Simulation summary

MACE-MPA-0 (machine-learned potential) run on cubic Sn₃InN (Pm3̄m, cubic) finished: volume = 24.0 Å³ per atom
HSE run on orthorhombic Ag₈CuNi (Cmmm, orthorhombic), (001)-plane biaxial strain: -1.5% finished: volume = 16.2 Å³ per atom
r²SCAN run on In3GaSb2 (P-3m1) finished: volume = 26.2 Å³ per atom
EAM (force field) run on Zr2CuAl2 (P4/mbm) finished: volume = 18.5 Å³ per atom
optB86b-vdW run on H2SeCl (P1), at 4 GPa finished: volume = 15.0 Å³ per atom
r²SCAN run on Ga3AlSb4 (Pm) finished: volume = 29.0 Å³ per atom
GGA-PBEsol run on PdNi2Zn3 (P4/mmm) finished: volume = 12.2 Å³ per atom
GFN1-xTB (tight binding) run on rhombohedral Ga₄PAs₂Sb (R3m, rhombohedral) finished: volume = 24.8 Å³ per atom